DFT results

Within r²SCAN+rVV10, Bi$_{3}$Sn$_{2}$Cu in P3 is found to have a mean atomic volume of 31 Å³ per atom.
Within r²SCAN+rVV10, AlCaC$_{2}$ in P1 is found to have a mean atomic volume of 13 Å³ per atom.
Within r²SCAN+rVV10, MoSnO$_{5}$ in P$\bar{1}$ is found to have a mean atomic volume of 12 Å³ per atom.
Within r²SCAN+rVV10, Bi2Sb2TeSe5 in P21/m is found to have a mean atomic volume of 31 Å³ per atom.